Simulation summary

1. La2Ni2ON3 (Fmmm): r2SCAN+rVV10 (remark: doubtful: the cell and its end members may not have kept one structure) energy of mixing from LaNiO2 and LaNiN2 in the P4/mmm structure -28.93 meV/atom